DFT results

Calculations on the reaction HMe-amd* → Me-amd* + H* on Ni/Si-terminated NiSi(010) (axes b < a < c) (HMe-amd: N,N'-dimethylacetamidine, Me-amd: N,N'-dimethylacetamidinate) with harmonic transition-state theory on RPBE//rev-vdW-DF2 yield a log10 of the forward rate constant in s⁻¹ at 200 °C of 6.7, a log10 of the forward rate constant in s⁻¹ at 300 °C of 7.9, a log10 of the forward rate constant in s⁻¹ at 400 °C of 8.8, a log₁₀(k_−1/s⁻¹), reverse step, per site with θ = 1 for each reacting adsorbate, T = 300 °C of 0.6 and a log10 of the reactive uptake coefficient per gas-surface collision at T = 300 °C of -6.0. With harmonic transition-state theory on RPBE//rev-vdW-DF2, we obtain for the reaction Ni(CH2CHCH2)(Cp)* → Ni(cyclo[CCHCHCHCH])(CH2CHCH2)* + H* on Al-terminated NiAl(100) a log10 of the forward rate constant in s⁻¹ at 200 °C of 2.0, a log10 of the forward rate constant in s⁻¹ at 300 °C of 4.0, a log10 of the forward rate constant in s⁻¹ at 400 °C of 5.4 and a log10 of the reactive uptake coefficient per gas-surface collision at T = 300 °C of 0.0. With harmonic transition-state theory on r2SCAN+rVV10//rev-vdW-DF2, we obtain for the elementary step Ru(CH2CHCHCH2)(CO)3* → Ru(CH2CHCHCH2)(CO)2* + CO* over Ru(0001) in the presence of 7.5 preadsorbed NH species per nm² (slab cell with a surface area of 1.59 nm²) (remark: the same calculation in rev-vdW-DF2 missed its lab check on clean surfaces' barriers; a ligand is bound by another atom than usual; the layer has a lower arrangement that the search missed; may be too fast, as any rise to the separated fragments isn't counted) a log10 of the forward rate constant in s⁻¹ at 200 °C of 11.6, a log10 of the forward rate constant in s⁻¹ at 300 °C of 11.9 and a log10 of the forward rate constant in s⁻¹ at 400 °C of 12.1. With harmonic transition-state theory on rev-vdW-DF2, we obtain for the reaction Rh(Me-amd)(CO)2* → Rh(CH3NC(CH3)NCH2)(CO)2* + H* on Rh(111) precovered with 5.7 NH per nm² (1.57 nm² cell, Me-amd: N,N'-dimethylacetamidinate) (remark: this method missed its lab check on clean surfaces' barriers; may be too fast, as any rise to the separated fragments isn't counted) a log10 of the forward rate constant in s⁻¹ at 200 °C of 4.4, a log10 of the forward rate constant in s⁻¹ at 300 °C of 5.5, a log10 of the forward rate constant in s⁻¹ at 400 °C of 6.4 and a log10 of the probability of reaction per impinging gas molecule at 300 °C, provided the layer does not block it of 0.0. Calculations on the reaction CH3NH2* → CH2NH2* + H* on Al-terminated D023-ZrAl3(110) with harmonic transition-state theory on optB88-vdW//rev-vdW-DF2 (remark: the same calculation in rev-vdW-DF2 missed its lab check on barriers) yield a log10 of the forward rate constant in s⁻¹ at 200 °C of -2.6, a log10 of the forward rate constant in s⁻¹ at 300 °C of 0.1, a log10 of the forward rate constant in s⁻¹ at 400 °C of 2.0, a log₁₀(k_−1/s⁻¹), reverse step, per site with θ = 1 for each reacting adsorbate, T = 300 °C of -1.4 and a log10 of the reactive uptake coefficient per gas-surface collision at T = 300 °C of -7.1. With harmonic transition-state theory on RPBE//rev-vdW-DF2, we obtain for the surface reaction CH3C(CH)(O)O(ads) + O(ads) → CH3C(C)(O)O(ads) + OH(ads) on Ir(100) a log10 of the forward rate coefficient in s⁻¹ per surface site at 200 °C, for unit coverages of the reactants of 5.5, a log10 of the forward rate coefficient in s⁻¹ per surface site at 300 °C, for unit coverages of the reactants of 6.8, a log10 of the forward rate coefficient in s⁻¹ per surface site at 400 °C, for unit coverages of the reactants of 7.8 and a log₁₀(k_−1/s⁻¹), reverse step, per site with θ = 1 for each reacting adsorbate, T = 300 °C of 6.3. Calculations on the elementary step CH3OH* → CH3* + OH* over Mo(321) in the presence of 2.7 preadsorbed CH2CHCH2 species per nm² (slab cell with a surface area of 1.11 nm²) with harmonic transition-state theory on r2SCAN+rVV10//rev-vdW-DF2 (remark: the same calculation in rev-vdW-DF2 missed its lab check on clean surfaces' barriers; a structure isn't fully relaxed) yield a log10 of the forward rate constant in s⁻¹ at 200 °C of 7.8, a log10 of the forward rate constant in s⁻¹ at 300 °C of 9.1, a log10 of the forward rate constant in s⁻¹ at 400 °C of 10.0 and a log₁₀(k_−1/s⁻¹), reverse step, per site with θ = 1 for each reacting adsorbate, T = 300 °C of -11.3. With harmonic transition-state theory on RPBE//rev-vdW-DF2, we obtain for the reaction Al(N(CH3)2)2(Cp)* → Al(N(CH3)2)2* + (Cp)* on Al/Cu-terminated η2-CuAl(001) (axes b < c < a) (remark: an adsorbate's ring lies on the surface, and has nearly left its metal; the barrier may be too low, as DFT didn't follow the whole path) a log10 of the forward rate constant in s⁻¹ at 200 °C of 9.4, a log10 of the forward rate constant in s⁻¹ at 300 °C of 10.3 and a log10 of the forward rate constant in s⁻¹ at 400 °C of 11.0.